Simulation summary

Calculations on TaZn4PN6 in Cm, No. 8 with DFT (PBEsol) (remark: without LO-TO splitting) yield a highest optical phonon frequency at Γ of 893 1/cm.